Calculated properties

adsorbed MoO2Br2 on Mo(111); RPBE//rev-vdW-DF2 (remark: the same calculation in rev-vdW-DF2 missed its lab check on binding energies); harmonic free energy of adsorption at 10 Pa (200 °C) -3.08 eV; harmonic free energy of adsorption at 10 Pa (300 °C) -2.78 eV; harmonic free energy of adsorption at 10 Pa (400 °C) -2.49 eV